{"compound": "MnInAlF6", "space_group": "P312", "method": "r2SCAN+U", "relative change in magnetic moment per unit volumetric strain, (dM/M)/(dV/V)": 0.00, "incompressibility K [GPa]": 36.1}